| Crystal | Symmetry | Theory | Result |
|---|---|---|---|
| cubic SiAs2 | - | LDA | density of states within about 0.4 eV of the Fermi level 0.183 states/eV per atom |
| ordered ScZr0.5Ti0.5Au4 | I4/mmm, #139 | HSEsol | density of states within about 0.4 eV of the Fermi level 0.232 states/eV per atom; spin polarisation near the Fermi level 1.56 %; largest spin moment on one atom 0.939 μB |
| Pt5Pd2Ag | Amm2, #38 | r2SCAN | density of states within about 0.4 eV of the Fermi level 1.298 states/eV per atom; shear modulus (Hill average) 51.10 GPa; Young's modulus (Hill average) 142.2 GPa; highest zone-centre vibration of the computed cell 213.3 cm⁻¹; energy of mixing from Ag3Pt5 and Pd3Pt5 in the Amm2 structure -6.526 meV/atom; Poisson's ratio (Hill average) 0.392 |
| A15 Mo3Ge | - | r²SCAN+rVV10 | density of states within about 0.4 eV of the Fermi level 0.483 states/eV per atom |
| ordered Ir3Si0.5Ge0.5 | I-42m, #121 | r2SCAN | density of states within about 0.4 eV of the Fermi level 0.556 states/eV per atom; highest zone-centre vibration of the computed cell 417.4 cm⁻¹; energy of mixing from Ir3Si and Ir3Ge in the I4/mcm structure 2.836 meV/atom |
| ordered Ba0.5Sr0.5InAl | P4mm, #99 | rMS-RPBEl | density of states within about 0.4 eV of the Fermi level 0.322 states/eV per atom |
| Al3GaN3As | Pm, #6 | PBEsol | density of states within about 0.4 eV of the Fermi level 0.071 states/eV per atom |
| Zn2Ge | Fm-3m, #225 | r²SCAN+D3(BJ)-ATM | density of states within about 0.4 eV of the Fermi level 0.190 states/eV per atom |